First-principles data

| Formula | Theory | Remark | Result |
|---|---|---|---|
| CHCHC* dissociation into CHC* and CH* on the Co/Si-terminated CoSi(100) surface | harmonic transition-state theory on rev-vdW-DF2 | this method missed its lab check on barriers | log10 kf(200 °C) in s⁻¹ -5.2; log10 kf(300 °C) in s⁻¹ -1.9; log10 kf(400 °C) in s⁻¹ 0.4; log₁₀(k_−1/s⁻¹), reverse step, per site with θ = 1 for each reacting adsorbate, T = 300 °C 4.1 |
| H2O_ads → OH_ads + H_ads on silicon-terminated Mo5Si3(110) | harmonic transition-state theory on RPBE//rev-vdW-DF2 | - | log10 kf(200 °C) in s⁻¹ 5.5; log10 kf(300 °C) in s⁻¹ 6.6; log10 kf(400 °C) in s⁻¹ 7.4; log₁₀(k_−1/s⁻¹), reverse step, per site with θ = 1 for each reacting adsorbate, T = 300 °C -1.5; reactive sticking coefficient at 300 °C (log10) -8.8 |
| Ir(C2H5)(CO)3* dissociation into Ir(CO)3* and C2H5* on the Al/Ir-terminated IrAl(110) surface | harmonic transition-state theory on optB88-vdW//rev-vdW-DF2 | the same calculation in rev-vdW-DF2 missed its lab check on barriers | log10 kf(200 °C) in s⁻¹ 0.1; log10 kf(300 °C) in s⁻¹ 2.2; log10 kf(400 °C) in s⁻¹ 3.7; log₁₀(k_−1/s⁻¹), reverse step, per site with θ = 1 for each reacting adsorbate, T = 300 °C 0.5 |
| reaction SiN(CH3)2* + H* → HN(CH3)2* + Si* on Si-terminated MnP-type RhSi(011) (axes b < a < c) | harmonic transition-state theory on rev-vdW-DF2 | this method missed its lab check on barriers; only an estimate, as no saddle converged | log10 of the forward reaction rate per site in s⁻¹ at unit coverages and 200 °C 5.7; log10 of the forward reaction rate per site in s⁻¹ at unit coverages and 300 °C 7.0; log10 of the forward reaction rate per site in s⁻¹ at unit coverages and 400 °C 7.9; log₁₀(k_−1/s⁻¹), reverse step, per site with θ = 1 for each reacting adsorbate, T = 300 °C 5.0 |